Computed values

yttrium copper hafnium oxide (Y<sub>2</sub>CuHfO<sub>6</sub>) (P4/mmm, No. 123) by r2SCAN => mean atomic volume 13 Å3/atom
strontium magnesium germanide (SrMgGe<sub>2</sub>) (Pnma, No. 62) by r2SCAN => theoretical density 4.45 g/cm^3, E<sub>coh</sub> 3.34 eV per atom, total density of states (TDOS) at E<sub>F</sub> 0.212 per eV per atom
lanthanum bismuth sulfide (La<sub>3</sub>BiS<sub>3</sub>) (R3c, No. 161) by HSE06 with spin-orbit coupling => calculated electronic band gap 0.6 eV
Ti3Cr2Mn3C3 (P4/mmm), double counting: fixed, bands: r2scan, kelvin: 600 by r²SCAN+DMFT at 600 K with a fixed double counting, paramagnetic => DMFT gap in the paramagnetic phase 0.0 eV, m*/m<sub>band</sub> (DMFT) 1.37, γ<sub>DMFT</sub> per f.u. 22.8 mJ/(mol K²), maximum persistent local moment μ<sub>loc</sub> (one Cartesian component, paramagnetic DMFT) 0.46 μB, largest DMFT instantaneous local moment m<sub>inst</sub> along the spin quantisation axis 2.00 μB
cesium potassium nickel fluoride (Cs<sub>2</sub>KNiF<sub>6</sub>) (I4/mmm, No. 139) by r²SCAN+U (remark: the magnetic order is undecided) => net magnetic moment μ 0.1 Bohr magnetons per atom
copper aluminum antimonide (Cu<sub>3</sub>Al<sub>20</sub>Sb<sub>21</sub>) (P3, No. 143) by HSE06 => calculated smallest direct band-gap energy E<sub>g</sub>,dir 1.48 eV, calculated E<sub>g</sub> (with SOC) 1.20 eV
CoZn (P4/mmm), double counting: fixed, bands: pbesol, kelvin: 600 by PBEsol+DMFT at 600 K with a fixed double counting, paramagnetic => DMFT gap in the paramagnetic phase 0.0 eV, m*/m<sub>band</sub> (DMFT) 2.60, γ<sub>DMFT</sub> per f.u. 19.7 mJ/(mol K²), maximum persistent local moment μ<sub>loc</sub> (one Cartesian component, paramagnetic DMFT) 0.80 μB, largest DMFT instantaneous local moment m<sub>inst</sub> along the spin quantisation axis 1.50 μB
TiW3Si2 (P3212) by r2SCAN => ΔH<sub>f</sub> -0.3 eV per atom